Simulation summary

pristine Pd(111) surface, etch step CH3Cl(g) → CH3 (on 1 Pd) + Cl (on 3 Pd) (CH3Cl breaking its C-Cl bond), 1.05 nm^2 surface supercell
functional: r2SCAN+rVV10
remark: r2SCAN+rVV10's magnetism here may be an artefact
q_Bader(Pd, reacting atom) at the TS: 0.07 e
q_Bader(C, reacting atom) at the TS: -0.05 e
q_Bader(Cl, reacting atom) at the TS: -0.37 e